HSE06 on r2SCAN+rVV10 geometries run on perovskite KTaO3 with 4 Na for K in 8 formula units, one quasi-random cell, stress-free (remark: not checked against measurements) finished: energy measured from the phase-separated perovskites 0.5 KTaO3 + 0.5 NaTaO3 = 44.5 meV per formula unit